Simulation summary

[vdW-DF] orthorhombic lanthanum indate (Pnma, orthorhombic), Re on the In site (Re_In), 1 out of 8: total spin moment per cell = 2 Bohr magnetons
[DFT (r2SCAN)] Y2MnS4 (I41/amd), Zr substituting for Y, 1 in 8: lattice parameter along the a axis = 7.796 Å, cell length c = 11.02 Å, average nearest-neighbor distance at the 6-coordinate dopant site = 2.630 Å, volume change per atom = -1.766 %
[DFT (r2SCAN)] tetragonal Zr2MoCu (P4/mmm, tetragonal), (110) slab, 7.1-Å-thick slab: work function = 4.19 eV
[DFT (LDA)] trigonal MgAgCl3 (P-31m, trigonal), (10-10) slab, 17.0-Å-thick slab: conduction band minimum below the vacuum level = 4.34 eV